[DFT (r2SCAN)] Ba4Ir3NbO12 in R-3m: magnetization M = 0.00 μB per atom
[r2SCAN+U] SrCeI4 in C2/c: magnetization M = 0.00 μB per atom
[DFT (r2SCAN)] Li3CrPu2S6 in C2/m: magnetization M = 0.00 μB per atom
[DFT (r2SCAN)] U2Cr30P19 in P-6: magnetization M = 0.14 μB per atom
[DFT (r2SCAN)] LiZn5F12 in Cmmm: magnetization M = 0.06 μB per atom
[r2SCAN+U+rVV10] CdFe2I2Br6 in P-3: magnetization M = 0.00 μB per atom
[r2SCAN+U] Cs2LiVF6 in C2/m: magnetization M = 0.20 μB per atom
[r2SCAN+U+rVV10] Cs3AgCo2Br8 in P-3m1: magnetization M = 0.00 μB per atom
[DFT (r2SCAN)] CuTa2O6 in Immm: magnetization M = 0.00 μB per atom
[DFT (r2SCAN)] Rb3Li2HgF9 in P-3m1: magnetization M = 0.00 μB per atom
[DFT (r2SCAN)] Ti2Co2In in P4/mbm: magnetization M = 0.00 μB per atom
[r2SCAN+U+rVV10] K6FeBr8 in I4/mmm: magnetization M = 0.27 μB per atom
[DFT (r2SCAN)] Ti5NbFe6 in Immm: magnetization M = 0.30 μB per atom
[DFT (r2SCAN)] FeRh3Ga4 in P4/mmm: magnetization M = 0.00 μB per atom
[DFT (r2SCAN)] Sc4RuGa in P4/mmm: magnetization M = 0.00 μB per atom
[r2SCAN+U] Ti6O11 in P-1: magnetization M = 0.03 μB per atom
[DFT (r2SCAN)] Co2Ni3Cu in P-3m1: magnetization M = 0.95 μB per atom
[r2SCAN+rVV10] C26H22CuN8O12 in P-1: magnetization M = 0.01 μB per atom
[r2SCAN+U] Na3CoF6 in P21/c: magnetization M = 0.00 μB per atom
[DFT (r2SCAN)] La2Ge in Pnma: magnetization M = 0.21 μB per atom
[DFT (r2SCAN)] PbCuOsO5 in C2/c: magnetization M = 0.00 μB per atom
[DFT (r2SCAN)] Ra2CuWO6 in I4/mmm: magnetization M = 0.00 μB per atom
[r2SCAN+U] CrTi2V3(PO4)6 in P1: magnetization M = 0.03 μB per atom
[r2SCAN+U] Co3OF5 in Amm2: magnetization M = 0.11 μB per atom